First-principles data

CsHBr2 (P4/mmm) was studied in DFT-PBEsol, where its net magnetization equals 0.00 μB/atom. Cd2SnSe4 (I-4) was studied in r²SCAN+rVV10, where its net magnetization equals 0.00 μB/atom. Within DFT-r2SCAN, PrTiN2 (Pmmn) (remark: 4f moments left out) is found to have a net magnetization of 0.00 μB/atom. Within DFT-r2SCAN, ThSn4Sb5 (R-3m) is found to have a net magnetization of 0.00 μB/atom. Sr3Ga2N4 (Pnnm) was studied in DFT-r2SCAN, where its net magnetization equals 0.00 μB/atom. Within r²SCAN+rVV10, Mg2PdIn2 (P4mm) is found to have a net magnetization of 0.00 μB/atom. Within DFT-PBE, LaIr3Al2 (P6/mmm) is found to have a net magnetization of 0.00 μB/atom. Within r²SCAN+rVV10, MgBiPo (R-3m) is found to have a net magnetization of 0.00 μB/atom.